{"compound": "Mn2PI", "space_group": "Cm", "method": "PBE", "maximum local spin moment [Bohr magnetons]": 3.733}